## In2AlSc9N12 [C2/m]
DFT-PBEsol results
ΔEf: -1.6 eV atom⁻¹